When Sr(In) in monoclinic InAl7N8 in Cm, no. 8 (atomically ordered alloy) is calculated with r²SCAN with HSE06 band edges + a polaron self-interaction correction (remark: the host's gap may be too narrow; this method missed its lab check), the trap level Et − Ev (0/-) is 1.81 eV and the trap depth Ec − Et (0/-) is 2.72 eV.
When an additional rhodium atom in the amorphous Ga2O3 matrix (average of the lowest-energy sites of the cells) is calculated with HSE06 on r²SCAN geometries (remark: not checked against measurements; a learned potential made the glass; charge or spin leaves the guest in some cells; an electronic state is unsure; inside a band), the trap level Et − Ev (0/-) is 3.85 eV.
We ran DFT-r2SCAN on a nearest-neighbor Y(Hf)–Vac(O) pair in ferroelectric orthorhombic hafnia (most favourable atomic arrangement for each defect charge) (remark: not checked against measurements) and found that its trap level Et − Ev (+/0) is 3.06 eV, its dε(+1/0)/dP, referenced to the VBM is -6 meV/GPa and its pressure coefficient of the depth of the (+1/0) charge transition level below the conduction band edge is 17 meV/GPa.
When Sn(Se) in triclinic Ge4Se3S in P-1, no. 2 (ordered-alloy cell, site 2i, Ge coordination number 3, mean interatomic distance to these Ge atoms 2.57 Å) is calculated with DD-RSH-CAM (remark: a charge may not be stable), the trap level Et − Ev (4+/2+) is 0.30 eV and the trap depth Ec − Et (4+/2+) is 1.12 eV.
When a nearest-neighbor C(O)–Vac(O) pair in β-gallium(III) oxide (3-fold Ga-coordinated O site (mean distance 1.91 Å) and 4-fold Ga-coordinated O site (mean distance 2.01 Å), total magnetic moment 0 μB for q = 0 and 1 μB for q = -1) is calculated with HISS (remark: one charge is never the lowest (negative U); this method missed its lab check), the trap level Et − Ev (0/-) is 4.58 eV and the trap depth Ec − Et (0/-) is 0.81 eV.
When a nearest-neighbor C(Si)–C(Si) pair in beta-silicon nitride in P63/m, no. 176 (spin state with total moment 1 μB for defect charge +1 and 0 μB for defect charge 0, metastable form of the defect at charge +1) is calculated with HISS (remark: the pair isn't bound at some charges; this method missed its lab check), the trap level Et − Ev (+/0) is 1.25 eV and the trap depth Ec − Et (+/0) is 5.38 eV.
We ran HSE06 on r²SCAN geometries on an additional tungsten atom in the amorphous LaAlO3 matrix (average of the lowest-energy sites of the cells) (remark: not checked against measurements; a learned potential made the glass) and found that its trap level Et − Ev (6+/5+) is 2.37 eV, its trap level Et − Ev (5+/4+) is 2.59 eV, its trap level Et − Ev (4+/3+) is 3.22 eV, its trap level Et − Ev (3+/2+) is 3.49 eV, its trap level Et − Ev (2+/+) is 3.90 eV and its trap level Et − Ev (+/0) is 3.95 eV.
When a nearest-neighbor Be(B)–Vac(B) pair in c-boron arsenide (most favourable atomic arrangement for each defect charge) is calculated with DFT-HSE06 (remark: the spin is unsure; the pair may not be bound; not checked against measurements), the trap level Et − Ev (-/2-) is 1.06 eV, the dε(-1/-2)/dP, referenced to the VBM is -3 meV/GPa and the pressure coefficient of the depth of the (-1/-2) charge transition level below the conduction band edge is -4 meV/GPa.